Calculated properties

According to r²SCAN, an SnS-type monolayer of GeSe (at -2% biaxial strain, relaxed from a polar start) (remark: not checked against measurements; the polarization's branch is taken from another method; another form is lower than the polar one) has a 2D in-plane polarization P_in of 525 pC/m and a mean effective charge of a metal cation over its polar off-centre shift of 4.8 e.